Q: What does DFT (PBEsol) give for an atomically thin sheet of ReMoS₄ (in the unit cell of ReMoSe₄)?
A: The WF is 4.4 eV.

Task: estimate the PET-OMat-S+D3(BJ) (machine-learned potential) result for AlSc₂N₃ in P3̄m1.
Answer: lowest zone-center optical phonon frequency (negative if imaginary) 184.4 1/cm

In experiments on BN (P63/mmc), the band gap is 5.97 eV (hexagonal, bulk).
Q: What does HSE06@PBE give for h-BN in P63/mmc?
A: The computed band-gap energy is 4.8 eV.

Q: What does DFT-LDA give for InB₃N₄ in P4̄3m?
A: The low-frequency dielectric constant is 13.